formula	case	theory	remark	isotropic ⁶⁹Ga hyperfine coupling [MHz]	principal ⁶⁹Ga hyperfine value (smallest in size) [MHz]	principal ⁶⁹Ga hyperfine value (middle in size) [MHz]	principal ⁶⁹Ga hyperfine value (largest in size) [MHz]
amorphous InGaZnO4 (cooled at 3 K/ps)	Ga atom (neighbours O at 1.87, 1.88 and 1.97 Å; nearest metal Zn at 3.06 Å; 1.84 Å from the defect) with the most spin in its sphere at an O vacancy (charge +1; the missing O was bonded to 1 In, 1 Ga and 2 Zn; nearest metals Ga at 1.8 Å, Zn at 1.9 Å, In at 2.5 Å, Zn at 2.8 Å and Ga at 3.6 Å)	LAK on r2SCAN geometries	not checked against measurements; a learned potential made the glass; it may ionize in a larger cell; the isotropic part lacks core polarization; this form is never the stable one in HSE06	2537	2476	2477	2657